Simulation summary

## bare (111)-oriented platinum surface, surface Pt atom (bonded to H and 9 Pt, and to Si of the adsorbate; 0.2 Å above the adsorbate-free surface's top heavy atom) beside reacted SiH2I2 (split into SiH (on Pt), H (on Pt) and 2 × I (on Pt)), adsorbed at a surface density of 0.94 × 10¹⁴ per cm²
RPBE ΔSCF on r²SCAN+rVV10 geometries results
remark: its lab check passed, but had no case like this; other products may be lower
core-level Pt 4f7/2 binding energy (from the Fermi level, calibrated to one measured line): 71.64 eV
core-level Pt 4f7/2 binding-energy shift (relative to the substrate's own line): 0.58 eV